Calculated properties

formula  symmetry  case  theory  remark  result
Sc4TiO8  #12  under biaxial strain of -1.5% in the (010) plane  GGA-PBEsol  -  lowest optical-branch frequency at the BZ center (negative for an imaginary mode) -202.3 cm^-1; direction-averaged optical dielectric constant 4.909; directionally averaged long-wavelength refractive index 2.216
VFeF6  #148  under biaxial strain of +2% in the (0001) plane  HSE12  doubtful: the cell's symmetry or starting geometry may have kept it from a lower structure  strain energy 5.467 meV/atom; ⟨σ∥⟩ (tension positive) -1.346 GPa
Ba8Ge2AsP  #139  -  SCAN  -  DOS near EF (about ±0.4 eV) 0.523 states/eV per atom
Y2SeS2  #15  -  r²SCAN+SOC  -  calculated bandgap energy 1.79 eV